Calculated properties

Formula; Space group; Case; Functional; Remark; Result
wurtzite BeO; P6₃mc, #186; F substituting for O, net spin 0 μB at charge +1 and 1 μB at charge 0; DD-r2SCAN; one charge is never the lowest (negative U); "(+1/0) charge transition level above the VBM 9.49 eV; (+1/0) charge transition level below the CBM 2.22 eV"
diamond-cubic Ge; -; interstitial Ti atom, at the measured lattice, charge +1, spin 3/2, about Td symmetry, nucleus: Ti with 10 Ge at 2.57 to 2.88 Å, part of the defect and with the most spin; HSE06; not checked against measurements; quadrupole coupling constant eQV_zz/h for titanium-47 0.00 MHz
Al(C₂H₅)₃(a) → Al(C₂H₅)₂(a) + C₂H₅(a) on Al-terminated RuAl(100) with 7.4 adsorbed CO per nm²; -; 1.07 nm² cell; harmonic transition-state theory on RPBE//rev-vdW-DF2; "the barrier may be too high, as the path starts above the reactants' lowest state; the surface itself rearranges; the layer rearranges into a higher form than its reference, and a lower one may exist; any barrier to entering the layer is left out; an earlier saddle may be higher; may be too fast, as any rise to the separated fragments isn't counted"; base-10 logarithm of the reaction probability per incident gas molecule at 300 °C, if not blocked by the layer -30.3
amorphous Ga-Zn oxide (Ga:Zn = 2:1); -; "Ga atom (bonded to 4 O; to 5 O without the defect; 2.50 Å from the defect) at an O vacancy (charge +2; the missing O was bonded to 2 Ga and 1 Zn; nearest metals Zn at 1.9 Å, Ga at 2.5 Å, Ga at 2.8 Å, Ga at 2.8 Å and Ga at 3.2 Å)"; HSE06 on r2SCAN geometries; "such values missed their lab check; a learned potential made the glass; the sign means little, as η is near 1"; nuclear quadrupole coupling constant C_Q of ⁷¹Ga 6.5 MHz